Calculated properties

| Crystal | Symmetry | System | experimental value | Theory | Remark | Result |
|---|---|---|---|---|---|---|
| Mg5Rh6Cu(001) slab | #71 | 6.5 Å thin film | - | HSE12 | - | work function 4.50 eV |
| BaScAuS3 | #63 | neutral V_S (3-fold site), periodic cell with 36 atoms | - | mBEEF | - | theoretical widest gap near the Fermi level 1.740 eV; theoretical gap between filled and empty levels 1.740 eV |
| Si4CGe3(100) slab | #121 | 13.1 Å thin film | - | HSE12s+SOC | doubtful: it includes the strain energy of another functional's geometry | surface energy 1.58 J/m² |
| Mg2Ni3As | P63/mmc | In substituting for Mg, 1 in 12 | - | r2SCAN meta-GGA | - | lattice constant a 4.993 Å; lattice constant c 7.475 Å; mean distance from the doped site to its 16 nearest neighbours 2.888 Å; change in volume per atom 0.600 % |
| Co5Ni(10-10) slab | #189 | 11.1 Å thin film | - | r2SCAN+rVV10 | - | net magnetic moment 1.67 μB per atom |
| Zr2TiVS8 | #10 | - | - | SOGGA | - | density of states within about 0.4 eV of the Fermi level 0.348 states/eV per atom; spin polarisation near the Fermi level 63.99 %; largest spin moment on one atom 1.056 μB |
| Na2ZrCl6 | #148 | nanosheet, 2-layer stack | - | r2SCAN+D3(BJ) | - | ionization potential 8.50 eV |
| SrSnO3 | #74 | Si_O (3-fold site), 1 in every 18 substituted | undoped SrSnO3 (Pnma): band gap 3.93 eV | EV93 | - | theoretical widest gap near the Fermi level 0.842 eV; theoretical gap between filled and empty levels 0.491 eV |
| Ba2SrAg | Pnma | - | - | MACE-MPA-0 (machine-learned potential) | - | bulk modulus 13 GPa |
| Pt6Zn2Pb3Sb | #6 | - | - | SevenNet-l3i5 (machine-learned potential) | doubtful: it relaxed to a cell whose proportions differ from the given one's by over 8% | shear modulus (Hill average) 24.84 GPa; Young's modulus (Hill average) 68.68 GPa; highest zone-centre vibration of the computed cell 213.7 cm⁻¹; energy of mixing from Pt3ZnSb2 and Pt3ZnPb2 in the Cmcm structure 2.186 meV/atom; Poisson's ratio (Hill average) 0.382; longitudinal speed of sound in a polycrystal 3.078 km/s |
| HfZrSnS6 | - | Bi_Sn in a sheet, 1 in every 4 substituted | - | vdW-DF3-opt2 | - | work function 6.84 eV |
| Y2ZrSb3(110) slab | #139 | 12.0 Å thin film | - | r2SCAN+SOC | - | work function 3.75 eV |
| D024 ZrPt3 | - | Y_Zr (site 2 of 2), 1 in every 8 substituted | - | HSE06 hybrid DFT | - | substitution energy 0.11 eV |
| Mn2Fe5 | P-1 | - | - | GAM | - | net magnetic moment 2.99 μB per atom |
| In7P2As4Sb | #160 | neutral V_P (site 1 of 2), 42-site supercell, all Δμ = 0 relative to the elemental phases | - | r2SCAN+D4 | doubtful: it includes the strain energy of another functional's geometry | formation energy 2.79 eV |
| MgSc2In | #123 | Cd_In, 1 in every 8 substituted | - | DFT (PBEsol) | - | density of states within about 0.4 eV of the Fermi level 0.897 states/eV per atom |